First-principles data

- Ru(0001) + (2×2)-O_hcp at θ = 1/4, reaction HfCl4 → HfCl3* + Cl* at a full inhibitor layer of (dimethylamino)trimethylsilane (bound by SiMe3(NMe2) → SiC3H9* + C2H6N*; 1.1 per nm²), less one molecule per cell,, 1.76 nm² supercell: r2SCAN+rVV10 reacting Hf-Cl distance at the transition state 3.77 Å, reacting Hf-O distance at the transition state 2.02 Å, reacting Cl-Ru distance at the transition state 3.43 Å
- bare CoSi$_2$(111) slab with a Si-Co-Si top trilayer, reaction HfCl4 → HfCl3* + Cl* at a full inhibitor layer of butanethiol (bound by BuSH → C4H9S* + H*; 3.6 per nm²), 1.10 nm² supercell: r2SCAN+rVV10 (remark: an unconfirmed saddle) reacting Hf-Cl distance at the transition state 3.02 Å, reacting Hf-Si distance at the transition state 2.76 Å, reacting Cl-Si distance at the transition state 2.33 Å
- bare Cu(111), reaction HfCl4 → HfCl3* + Cl* at a full inhibitor layer of 1-hexene (bound by BuCHCH2 → C6H11* + ½ H2; 2.7 per nm²), less one molecule per cell,, 1.48 nm² cell: r2SCAN+rVV10 (remark: the inhibitors move aside, over an unknown barrier) reacting Hf-Cl distance at the transition state 3.37 Å, reacting Hf-Cu distance at the transition state 2.96 Å, reacting Cl-Cu distance at the transition state 2.35 Å